Computed values

When K2Y4Cu4Se9 (space group C2/m) is calculated with DFT (r2SCAN), the Bader volume averaged over K sites is 20.7 Å3, the Bader volume averaged over Y sites is 15.0 Å3, the Bader volume averaged over Cu sites is 14.8 Å3 and the Bader volume averaged over Se sites is 32.6 Å3.
We ran DFT (r2SCAN) on orthorhombic Tl2SrO4 (space group Pnma) and found that its Bader volume averaged over Tl sites is 15.9 Å3, its Bader volume averaged over Sr sites is 16.0 Å3 and its Bader volume averaged over O sites is 13.5 Å3.
We ran DFT (r2SCAN) on CaScAl2 (space group P4/mmm) and found that its Bader volume averaged over Ca sites is 14.8 Å3, its Bader volume averaged over Sc sites is 12.9 Å3 and its Bader volume averaged over Al sites is 30.3 Å3.
When tetragonal PtCrTaO6 (space group P42nm) is calculated with r2SCAN+U, the Bader volume averaged over Pt sites is 12.3 Å3, the Bader volume averaged over Cr sites is 7.7 Å3, the Bader volume averaged over Ta sites is 9.0 Å3 and the Bader volume averaged over O sites is 11.5 Å3.
We ran DFT (r2SCAN) on orthorhombic MgPtAl (space group Pnma) and found that its Bader volume averaged over Mg sites is 6.0 Å3, its Bader volume averaged over Pt sites is 37.0 Å3 and its Bader volume averaged over Al sites is 7.4 Å3.
When monoclinic Ni3Pt2Al4 (space group C2/m) is calculated with DFT (r2SCAN), the Bader volume averaged over Ni sites is 14.3 Å3, the Bader volume averaged over Pt sites is 25.1 Å3 and the Bader volume averaged over Al sites is 5.6 Å3.
We ran r2SCAN+rVV10 on monoclinic CaYIn2Te4 (space group P2/m) and found that its Bader volume averaged over Ca sites is 14.9 Å3, its Bader volume averaged over Y sites is 16.7 Å3, its Bader volume averaged over In sites is 25.9 Å3 and its Bader volume averaged over Te sites is 43.4 Å3.
We ran r2SCAN+rVV10 on tetragonal La5P4F (space group I4) and found that its Bader volume averaged over La sites is 23.3 Å3, its Bader volume averaged over P sites is 32.1 Å3 and its Bader volume averaged over F sites is 16.9 Å3.